Computed values

Q: What does HSE12s give for Sc8Zr2ZnHg (I4/mmm) (-2% uniaxial strain along [110])?
A: The density of states within about 0.4 eV of the Fermi level is 1.026 states/eV per atom, the energy relative to the unstrained cell is 2.580 meV/atom and the uniaxial stress, positive in tension is -1.581 GPa.

Q: What does r²SCAN give for ZnIn₄As₄S (R3m) (remark: doubtful: the gap is so narrow that the bands may be inverted)?
A: The electron effective mass is 0.03 electron masses.

Q: What does HSE06+D3(BJ) give for Pt₃Se₄Te₂ (P3m1) (+1.6% uniaxial strain along [11-20])?
A: The density of states within about 0.2 eV of the Fermi level is 0.241 states/eV per atom, the energy relative to the unstrained cell is 2.447 meV/atom and the uniaxial stress, positive in tension is 2.427 GPa.

Q: What does r2SCAN+SOC give for YZr₃ (P6₃/mmc)?
A: The density of states within about 0.2 eV of the Fermi level is 0.822 states/eV per atom.